Compound & Case & Theory & Remark & Result \\
\hline
a regular O atom near the interface of amorphous HfO2 on amorphous InGaZnO4 & 0.7 Å into the amorphous HfO2 from interface 2, total charge +1, reaction: O-H → H on another O, sought towards the channel's middle & HSE06 hybrid DFT & one path at one site in one model; not checked against measurements & reverse barrier 0.67 eV \\
an As dangling bond (backed by one As, one Ga and one In) near the interface of Al2O3 on As-terminated In0.5Ga0.5As(001) & 1.4 Å into the In0.5Ga0.5As from interface 2, the lower As-terminated (001) face of In0.5Ga0.5As against Al2O3, total charge 0, reaction: As-H → bare As + H in a nearby bond & r2SCAN meta-GGA & one path at one site in one model; the bonds that change differ from those named; not checked against measurements & reverse barrier 1.35 eV \\
threefold-coordinated Si atom bonded to two Ge and one O close to the interface between a HfO$_{2}$/SiO$_{2}$ bilayer and Si$_{0.75}$Ge$_{0.25}$(001) epitaxially strained to Si & 0.4 Å into the Si0.75Ge0.25 from interface 4, the lower (001) face of Si0.75Ge0.25 against SiO2, total charge -1, reaction: Si-H + H in a bond of the channel → bare Si + H2 & HSE06 hybrid DFT & one path at one site in one model; the bonds that change differ from those named; the products have a lower arrangement; this method missed its lab check & reverse barrier 0.67 eV; reaction energy (final less initial state) 0.85 eV \\
an O vacancy near the interface of amorphous HfO2 on amorphous In3GaZn2O8 & 0.0 Å into the amorphous HfO2 from interface 2, total charge +1, reaction: H in the O vacancy → the vacancy + H on a nearby anion & HISS & one path at one site in one model; the products have a lower arrangement; not checked against measurements & reverse barrier 0.16 eV \\
a regular Si-Si bond near the interface of Si4O5N2 on Si(001) & 0.1 Å into the amorphous Si4O5N2 from interface 2, total charge 0, reaction: Si-Si + HF → Si-F + H-Si & HSE06 hybrid DFT & one path at one site in one model; not checked against measurements & reverse barrier 1.13 eV \\
a Si dangling bond (backed by two Si and one O) near the interface of Al2O3 on Si(001) & 0.6 Å into the Si from interface 2, the lower (001) face of Si against Al2O3, total charge +1, reaction: Si-H → bare Si + H in a nearby bond & r2SCAN meta-GGA & one path at one site in one model; the same calculation in HSE06 missed its lab check & reverse barrier 0.56 eV \\
near-interface oxygen vacancy in a-Al$_{2}$O$_{3}$/a-InGaZnO$_{4}$ & 0.6 Å into the amorphous Al2O3 from interface 1, total charge 0, reaction: the O vacancy + H2 → 2 H on its cations & RPBE & one path at one site in one model; may include a change elsewhere in the stack; its electrons have left the vacancy; not checked against measurements & reverse barrier 1.23 eV \\
near-interface N dangling bond back-bonded to three Ga atoms in Al$_{2}$SiO$_{5}$/GaN(0001) & 1.1 Å into the GaN from interface 2, the N face, (000-1), of GaN against Al2SiO5, total charge 0, reaction: N• + H2 → N-H + H & RPBE & one path at one site in one model; a doubtful saddle; no saddle lies above both ends; the released atom ends up bonded, not free; not checked against measurements & reverse barrier 0.69 eV \\
alpha-cristobalite SiO$_{2}$ (101) surface, single silanol coverage 4.9 /nm² & reaction O-Hf(NEt2)3* → O-Hf(NEt2)(NEtCHMe)* + HNEt2 (hydrogen transfer between ligands; following O-H* + Hf(NEt2)4 → O-Hf(NEt2)3* + HNEt2; the grafted Hf is bonded to one O and one OH of the surface), 1.63 nm² simulation cell & rev-vdW-DF2//r2SCAN+rVV10 & not checked against measurements; other bonds change too & reverse barrier (from the adsorbed products) 0.72 eV; overall barrier (largest rise from any state to a later one, desorption included) 1.77 eV \\
Ru(0001) with 6.0 Cl/nm² on the terrace & etch step *RuCl2 + *Cl → RuCl3(g) (the Ru is an adatom, and takes Cl from the terrace), in-plane supercell area: 1.01 nm2 & r2SCAN+rVV10 & not checked against measurements; the product is barely a minimum & reverse barrier (from the adsorbed products) 0.02 eV \\
a Si dangling bond (backed by two N and one O) near the interface of Si2N2O on Si(001) & 3.5 Å into the amorphous Si2N2O from interface 1, total charge 0, reaction: Si• + HCl → Si-Cl + H & LC-ωPBE & one path at one site in one model; an end point may not be fully relaxed; more than one step, with one saddle converged; the products have a lower arrangement; not checked against measurements & reverse barrier 0.24 eV \\
near-interface Si dangling bond with two C and one N back-bonds at nitrided SiO$_{2}$ on 4H-SiC(11$\bar{2}$0) & 0.6 Å into the 4H-SiC from interface 2, total charge -1, reaction: Si-H → bare Si + H in a nearby bond & HSE06 hybrid DFT & one path at one site in one model; the bonds that change differ from those named; this method missed its lab check & reverse barrier 0.27 eV \\
rutile TiO$_{2}$(110) after chlorination to a terminal Cl density of 2.6/nm² and a bridging Cl density of 2.6/nm² & etch step *TiCl + HCl(g) → *TiCl-Cl + H (on 1 O) (HCl splitting its H-Cl bond), in-plane supercell area: 1.15 nm2 & HSE06-D3(BJ)//r2SCAN+rVV10 & not checked against measurements; a higher saddle may lie on the way; includes the strain of a crowded layer; other bonds change too; sensitive to the slab's thickness; the product isn't quite the equation's; the saddle covers only a later part of the step; the saddle covers only part of the step & reverse barrier 0.52 eV \\
Si dangling bond back-bonded to two Si and one O near the SiO$_{2}$/Si(001) interface & 1.2 Å into the Si from interface 1, total charge 0, reaction: Si-H + H2O → Si-OH + H2 & r2SCAN meta-GGA & one path at one site in one model; the products have a lower arrangement; not checked against measurements & reverse barrier 1.13 eV; reaction energy (final less initial state) 0.19 eV \\
AlN(0001), with three F for every four top Al atoms & etch step *AlF2 + HCl(g) → *AlF2-Cl + H (on 1 N) (HCl splitting its H-Cl bond), in-plane supercell area: 1.00 nm2 & ωB97M-V//r2SCAN+rVV10 & not checked against measurements; a higher saddle may lie on the way; a lower path may exist; other bonds change too; the polar slab has an unscreened field; the product isn't quite the equation's; the saddle covers only a later part of the step; the saddle covers only part of the step & reverse barrier 1.00 eV \\
β-Si3N4(0001) with 6.0 NH2 and 6.0 NH per nm² & reaction N-MoCl4* + NH3 → N-MoCl3(NH2)* + HCl (co-reactant's ligand exchange; following N-H* + MoCl5 → N-MoCl4* + HCl; the grafted Mo is bonded to one N of the surface; one surface proton has also moved), 1.50 nm² cell & RPBE//r2SCAN+rVV10 & r2SCAN+rVV10 missed its lab check on barriers; other bonds change too & reverse barrier (from the adsorbed products) 0.30 eV; overall barrier (largest rise from any state to a later one, desorption included) 1.09 eV \\
Si$_{0.5}$Ge$_{0.5}$(100) 2×1 with a single H bonded to each dimer atom & etch step (*Ge)2SiF2 + HF(g) + H2O(g) → (*Ge)SiF3 + *GeH + H2O(g) (HF breaking the Si-Ge back bond, with H2O as the proton's relay; once the site has reacted with 1 HF), initial first coordination shell of one Si: F at 1.60, 1.60 Å and Ge at 2.37, 2.37 Å, in-plane cell area 1.22 nm² & r2SCAN+rVV10 & this method missed its lab check on barriers; a higher saddle may lie on the way; one random arrangement of the alloy; the saddle covers only a later part of the step; the saddle covers only part of the step & reverse barrier (from the adsorbed products) 1.44 eV \\
F/Si(100)-(2×1) with F-Si-Si-F dimers & etch step (*Si)CF3 → *SiF + CF2(g) (CF2 leaving; once the site has reacted with 2 F2; C in place of the reacting Si atom), lateral cell size: 1.18 nm² & r2SCAN+rVV10 & this method missed its lab check on barriers; a lower path may exist; may include the relief of strain in an etched pit; other bonds change too; the saddle covers only part of the step & reverse barrier (from an intermediate) 1.24 eV \\
regular Al-O bond near the a-Al$_{2}$O$_{3}$/a-InGaZn$_{4}$O$_{7}$ interface & 2.9 Å into the amorphous Al2O3 from interface 1, total charge 0, reaction: Al-O + H2 → Al-H + H-O & HSE06 hybrid DFT & one path at one site in one model; not checked against measurements & reverse barrier 0.19 eV \\
an O vacancy near the interface of amorphous HfO2 on amorphous InGaZn4O7 & 1.8 Å into the amorphous InGaZn4O7 from interface 1, total charge +2, reaction: H in the O vacancy + H on a nearby anion → the vacancy + H2 & r2SCAN meta-GGA & one path at one site in one model; not checked against measurements & reverse barrier 0.13 eV \\
near-interface oxygen vacancy in a-Al$_{2}$O$_{3}$/a-In$_{3}$GaZn$_{2}$O$_{8}$ & 0.6 Å into the amorphous In3GaZn2O8 from interface 2, total charge +1, reaction: H in the O vacancy → the vacancy + H on a nearby anion & r2SCAN meta-GGA & one path at one site in one model; the products have a lower arrangement; not checked against measurements & reverse barrier 0.51 eV; reaction energy (final less initial state) 1.00 eV \\
Ge dangling bond, two Ge and one Si backbonds, near the SiO$_{2}$/Si$_{0.25}$Ge$_{0.75}$(001) interface with relaxed Si$_{0.25}$Ge$_{0.75}$ & 0.5 Å into the Si0.25Ge0.75 from interface 2, total charge 0, reaction: Ge-H → bare Ge + H in a nearby bond & HISS & one path at one site in one model; the products have a lower arrangement; the same calculation in HSE06 missed its lab check & reverse barrier 0.84 eV; reaction energy (final less initial state) 1.83 eV \\
an O vacancy near the interface of amorphous ZrO2 on amorphous SiO2 & 2.0 Å into the amorphous ZrO2 from interface 1, total charge +1, reaction: H in the O vacancy → the vacancy + H on a nearby anion & r2SCAN meta-GGA & one path at one site in one model; the products have a lower arrangement; not checked against measurements & reverse barrier 0.34 eV; reaction energy (final less initial state) 2.41 eV \\
near-interface Si dangling bond (back bonds: 2 Si, 1 O) in a HfO$_{2}$/SiO$_{2}$/Si(001) stack & 0.6 Å into the Si from interface 1, the upper (001) face of Si against SiO2, total charge 0, reaction: Si-H → bare Si + H in a nearby bond & r2SCAN meta-GGA & one path at one site in one model; the products have a lower arrangement; the same calculation in HSE06 missed its lab check & reverse barrier 0.67 eV; reaction energy (final less initial state) 2.34 eV \\